PBE run on cobalt manganese sulfide Co₃Mn₂S₂ [R3̄m], biaxially strained by -1.5% in the (0001) plane finished: magnetic moment = 1.0 μB/atom